DFT results

compound, space group, functional, maximum local moment m_max [μ_B], magnetic polarization J [T], "lowest energy among non-FM spin configurations, referenced to FM [meV per magnetic atom]"
Ni5V2O10, "C2/m, #12", r2SCAN+rVV10, 1.58, 0.00, -9